| crystal | symmetry | case | method | result |
|---|---|---|---|---|
| Pd3Li3Al2 | Pmm2 | Fe substituting for Pd (site 1 of 2), 1 in 12 | PBE | unit-cell edge length a 4.299 Å; lattice parameter b 5.687 Å; c 4.684 Å; average distance from the dopant site to its 12 nearest neighbors 2.702 Å; ΔV<sub>atom</sub>/V<sub>atom</sub> -0.395 % |
| Se4 Ti1 W1 | P-6m2 | - | rev-vdW-DF2 | unit-cell edge length a 3.382 Å; c 12.90 Å |
| Al1 In1 N2 | P3m1 | carbon at the nitrogen position (C<sub>N</sub>) (site 5 of 6), with 5.56% carbon | PBEsol | unit-cell edge length a 3.314 Å; c 16.39 Å; average distance from the dopant site to its 4 nearest neighbors 2.069 Å; ΔV<sub>atom</sub>/V<sub>atom</sub> 0.508 % |
| Mg3 S2 Se1 | P3m1 | gold at the magnesium position (Au<sub>Mg</sub>) (next to 3 S and 1 Se), substitution level 1/12 | PBEsol | unit-cell edge length a 4.041 Å; c 10.02 Å; average distance from the dopant site to its 4 nearest neighbors 2.503 Å; ΔV<sub>atom</sub>/V<sub>atom</sub> -0.272 % |
| GaSe | - | sheet | PBE | unit-cell edge length a 3.843 Å; lattice parameter b 22.44 Å; mean nearest-neighbour distance 2.474 Å; thickness between the outermost atoms 5.291 Å; average distance from Se to its 3 nearest neighbors 2.505 Å |
| As1 Br3 Cl2 Mg4 | P31m | selenium at the bromine position (Se<sub>Br</sub>), substitution level 1/9 | r2SCAN | unit-cell edge length a 7.478 Å; c 5.522 Å; average distance from the dopant site to its 3 nearest neighbors 2.523 Å; ΔV<sub>atom</sub>/V<sub>atom</sub> 1.047 % |
| Hf1 S4 Sn1 | P-3m1 | - | r²SCAN+D3(BJ) | unit-cell edge length a 3.639 Å; c 11.81 Å |
| Al1 As2 Ga1 | P3m1 | - | PBE | unit-cell edge length a 4.046 Å; c 6.657 Å; mass density 4.337 g/cm3; mean nearest-neighbour distance 2.481 Å; average distance from Al to its 4 nearest neighbors 2.480 Å |